Calculated properties

Compound & Symmetry & System & Method & Remark & Result \\
\hline
YF$_3$ & Pm$\bar{3}$m, #221 & input symmetry: R32, No. 155 & r²SCAN & doubtful: it includes the strain energy of another functional's geometry & structural energy difference relative to the Pm$\bar{3}$m form 0.06 meV atom⁻¹ \\
AgCuAu & I4mm, #107 & - & PET-OMAD-S (machine-learned potential) & without LO-TO splitting & maximum zone-center phonon frequency (no LO-TO splitting) 200 cm^-1 \\
ordered AlIn$_{0.5}$Ga$_{0.5}$O$_3$ & P$\bar{6}$m2, #187 & - & rSCAN & - & computed lowest direct band-gap energy E$_{dir}$ 2.420 eV \\
ordered W$_{0.5}$Mo$_{0.5}$ & R$\bar{3}$m, #166 & - & RPBE & - & formation enthalpy 0.39 eV per atom \\